When a neutral native La interstitial in anti-Th3P4-type La4Sb3 (28-atom cell, La-rich) is calculated with PBE+D4 (remark: doubtful: it includes the strain energy of another functional's geometry), the defect formation enthalpy ΔHf is 2.54 eV.

When Cr incorporated on the Mo sublattice in ordered W0.5Mo0.5Se1.5Te0.5 (space group P3m1) (1 in 4) is calculated with HSE, the computed largest spacing between adjacent energy levels near the Fermi level is 0.743 eV and the computed E_gap (HOMO-LUMO) is 0.743 eV.

When neutral antisite Sn on the Co sublattice in shandite Co3Sn2S2 (28-atom cell) is calculated with GGA-PBEsol, the greatest distance moved by any host atom is 0.349 Å.

We ran GGA-PBE on the (10-10) surface of 4H-ZnS (space group P63mc) (16.7 Å film) and found that its IP is 5.82 eV. As measured, ZnS (phase not stated) has an ionisation energy of 7.5 eV.

We ran HSE06@PBE on rock salt CaSe(001) (14.7 Å film) and found that its computed energy gap is 3.20 eV. As measured, bulk CaSe (NaCl type, Fm-3m) has a band gap of 3.85 eV (single crystal, 2 K, indirect, X conduction band to Gamma valence band).

When ordered Zr0.5Ti0.5Si(010) (space group P2_1/m) (7.4 Å film) is calculated with GGA-PBE, the WF is 3.84 eV.

When intermetallic AuAl(100) (space group P2_1/m) (19.1 Å film) is calculated with r²SCAN, the WF is 4.33 eV.

When intermetallic PdPb2Sn2 (space group P2/c) is calculated with PET-MAD-S 1.6 (machine-learned potential), the E_f is -0.15 eV per atom.

When a (100) slab of tungsten ruthenium oxide WRuO4 (space group Cmmm) (6.8 Å film) is calculated with GGA-PBE (remark: doubtful: it includes the strain energy of another functional's geometry), the E_surf is 1.05 J/m^2.

When As incorporated on the Se sublattice (next to 3 Mo) in ordered W0.5Mo0.5Se2 (space group P-6m2) (1 in 16) is calculated with rVV10 (remark: doubtful), the M_tot per cell is 0.218 Bohr magnetons and the maximum site-projected spin moment is 0.031 Bohr magnetons.

We ran r²SCAN on Sb incorporated on the Ti sublattice in lead zirconium titanium oxide Pb3ZrTi2O9 (space group Cmm2) (1 in 4) and found that its M_tot per cell is 1 Bohr magnetons and its maximum site-projected spin moment is 0.110 Bohr magnetons.

When intermetallic AuCuSn8(010) (space group C222) (5.9 Å film) is calculated with GGA-PBE, the mean nearest-neighbour distance is 2.765 Å, the slab thickness between the outermost nuclei is 2.768 Å and the minimum distance between any two atoms is 2.750 Å.